Calculated properties

Formula, System, Method, Remark, Result
reaction Al(C2H5)2(EtCp)* → Al(C2H5)2* + (EtCp)* on Al-terminated NiAl(100), -, optB88-vdW//rev-vdW-DF2, "the same calculation in rev-vdW-DF2 missed its lab check; an adsorbate's ring lies on the surface, and has nearly left its metal", transition-state energy relative to the adsorbed reactant 0.67 eV
reaction Ti(CH2)(CH3)Cp2* → Ti(CH3)Cp2* + CH2* on Si/Ti-terminated C54-TiSi2(131) (axes a < b < c), -, rev-vdW-DF2, "this method missed its lab check; an adsorbate's ring lies on the surface, and has nearly left its metal; a lower path, on which other bonds change too, may exist", transition-state energy relative to the adsorbed reactant 1.00 eV
the reaction CH3CO* → CH3* + CO* on Ir(100), -, rev-vdW-DF2, this method missed its lab check, transition-state energy relative to the adsorbed reactant 1.29 eV
the reaction MoF5* → MoF4* + F* on Mo(110) precovered with 10.7 NH per nm², 1.12 nm² cell, optB88-vdW//rev-vdW-DF2, "the same calculation in rev-vdW-DF2 missed its lab check on clean surfaces' barriers; the layer rearranges into a higher form than its reference, and a lower one may exist; an adsorbed state may be short-lived; it may split as it lands; the barrier may be too high, as the path starts above the reactants' lowest state; the saddle has no imaginary mode on a rigid slab", transition-state energy relative to the adsorbed reactant 0.58 eV
the reaction C2H5* → C2H4* + H* on Rh(100), -, RPBE//rev-vdW-DF2, -, transition-state energy relative to the adsorbed reactant 0.30 eV
HI* → H* + I* on NiSi(111) (Ni/Si-terminated) with 6.0 I/nm² preadsorbed, surface cell area 1.16 nm², RPBE//rev-vdW-DF2, an adsorbed state may be short-lived, transition-state energy relative to the adsorbed reactant 1.23 eV
bond-breaking step that turns adsorbed CoH(PF₃) into adsorbed Co(PF₃) plus hydrogen adatom on Co/Si-terminated CoSi₂(110), -, rev-vdW-DF2, this method missed its lab check, transition-state energy relative to the adsorbed reactant 0.04 eV
the reaction HCOOH* → CHOH* + O* on Ru(0001) precovered with 5.9 Cl per nm², 1.02 nm² cell, r2SCAN+rVV10//rev-vdW-DF2, the same calculation in rev-vdW-DF2 missed its lab check on clean surfaces' barriers, "transition-state energy relative to the adsorbed reactant 1.04 eV; transition-state destabilization relative to the clean surface, both energies referenced to the gas (positive = less stable) 0.48 eV"
the reaction Ru(CO)4* → Ru(CO)3* + CO* on Al-terminated RuAl(100) precovered with 13.0 H per nm², 1.07 nm² cell, optB88-vdW//rev-vdW-DF2, "the same calculation in rev-vdW-DF2 missed its lab check on clean surfaces' barriers; the layer rearranges into a higher form than its reference, and a lower one may exist; it may split as it lands; the saddle has no imaginary mode on a rigid slab", transition-state energy relative to the adsorbed reactant 0.11 eV
the reaction cyclo[CH(SiH2)CHCHCHCH]* → cyclo[CH(SiH)CHCHCHCH]* + H* on Mo/Si-terminated tetragonal MoSi2(110), -, rev-vdW-DF2, this method missed its lab check, transition-state energy relative to the adsorbed reactant 0.26 eV